Crystal	Symmetry	Method	Remark	Bulk modulus K [GPa]
CaIrLa2	R-3m	PET-OMat-S (machine-learned potential)	-	23
AlGeO3	P-31m	DFT-PBEsol	-	136
Ca3WO6	C2/m	DFT-PBEsol	-	127
CsF6HgNa	P312	DFT-PBEsol	doubtful: the cell is unstable against strain in DFT	20